First-principles data

According to PBEsol on HSE06 geometries, Ge on Zr's site next to Hf on Zr's site in monoclinic ZrO2 in P21/c (charge -1, spin 1/2, about C1 symmetry, nucleus: Ge with 3 O at 1.84 to 1.87 Å, part of the defect and with the most spin) (remark: this charge is never the stable one) has a ⁷³Ge quadrupolar coupling constant of 24.4 MHz and a Voronoi spin population of the atom of 0.427 electrons. At the HSE06 level, the Y_{Ge}–Hᵢ pair in alpha-quartz GeO₂ in No. 152 (charge +1, spin 1/2, about C1 symmetry, nucleus: Ge with 4 O at 1.72 to 1.79 Å, 1.79 Å from the atom with the most spin) (remark: a lower, rearranged state exists) shows a ⁷³Ge quadrupolar coupling constant of 16.9 MHz, an asymmetry parameter η of 0.87, a Voronoi spin population of the atom of -0.007 electrons, a s-orbital spin population in the atom's PAW sphere of -0.008 electrons, a PAW-sphere p spin population of the atom of -0.014 electrons and a d-orbital spin population in the atom's PAW sphere of 0.007 electrons. According to PBEsol on HSE06 geometries, the Ge_{Al}–V_{Al} pair in wurtzite AlN (charge 0, spin 1, about C1 symmetry, nucleus: Ge with 4 N at 1.79 to 1.90 Å, part of the defect, 3.75 Å from the atom with the most spin) has a ⁷³Ge quadrupolar coupling constant of 32.4 MHz and a Voronoi spin population of the atom of 0.001 electrons.